PET-OMat-S (machine-learned potential) run on CaFe2Si2 [I4/mmm], +1% uniaxial strain along [100] finished: lowest optical phonon at the zone centre (negative if imaginary) = 189.0 cm⁻¹
SCAN+rVV10 run on 1T-TiTe2 [P-3m1], +4.5% shear strain between [1-100] and [11-20] finished: density of states within about 0.2 eV of the Fermi level = 0.433 states/eV per atom, mean Fermi velocity = 4.122 10⁵ m/s, energy relative to the unstrained cell = 4.292 meV/atom, shear stress = 1.278 GPa